Simulation summary

ScB<sub>2</sub>N<sub>3</sub> (space group P6<sub>3</sub>/mmc, no. 194), at the lattice parameters of AlB<sub>2</sub>N<sub>3</sub> / r²SCAN+rVV10 / DOS within ~0.4 eV of E<sub>F</sub> 0.580 states/eV per atom
Co<sub>7</sub>Ni (space group Pmm2, no. 25), (001) in-plane biaxial strain of -1.5% / DFT (PBEsol) / DOS within ~0.2 eV of E<sub>F</sub> 0.789 states/eV per atom / electron spin polarization in an energy window around E<sub>F</sub> -58.70 % / max. atomic spin moment m<sub>s</sub> 1.573 μ_B / energy relative to the unstrained structure 6.774 meV atom⁻¹ / direction-averaged in-plane stress σ<sub>ip</sub> (positive for tension) -7.154 GPa
FePdCo<sub>2</sub> (space group I4/mmm, no. 139), biaxially strained by +2.4% in the (001) plane, cell otherwise fixed / EAM (force field) / energy relative to the unstrained structure 15.19 meV atom⁻¹ / direction-averaged in-plane stress σ<sub>ip</sub> (positive for tension) 7.922 GPa
Fe<sub>3</sub>SSe<sub>2</sub> (space group P-6m2, no. 187) / DFT (PBE) / ΔH<sub>f</sub> -0.11 eV atom⁻¹